Simulation summary

PBEsol gives manganese on Si sites in the tetragonal MoSi₂(110) / N-terminated TiN(111) coincidence interface (1 solute per 0.71 nm², 4:9 surface unit cell match, twist angle 0.1°, TiN strain 0.9% and 0.6%) (remark: not checked against measurements; an idealized interface, with no sites tried inside the TiN; the solute relaxes over 1 Å off that site) an E_seg at the most stable segregation site, relative to a substitutional site in bulk MoSi₂ (negative if bound) of -1.44 eV.
PBEsol gives Co substituting for Mo at the (211) twin boundary in C11b MoSi₂ (one solute per 0.85 nm² of boundary area) (remark: not checked against measurements) an E_seg at the most stable segregation site, relative to a substitutional site in bulk MoSi₂ (negative if bound) of -0.98 eV.